We ran DFT-r2SCAN on La3RuGe3 (Cmcm) and found that its mass density is 7.28 g/cm^3, its decomposition energy (negative if stable) is 110 meV per atom, its cohesive energy Ec is 5.02 eV/atom and its electronic DOS g(EF) is 0.64 per eV per atom.